Simulation summary

- diamond cubic elemental silicon in Fd$\bar{3}$m, cubic, H at an interstitial site, charge 0, spin 1/2, about D3d symmetry, nucleus: Si with 4 Si at 2.35 to 2.36 Å, 4.46 Å from the atom with the most spin, mean of 6 alike: HSE06 hybrid DFT (remark: this charge is never the stable one; probably depends on the cell's size) Voronoi spin population of the atom 0.003 electrons, N$_{s}$↑ − N$_{s}$↓ in the atom's PAW sphere 0.001 electrons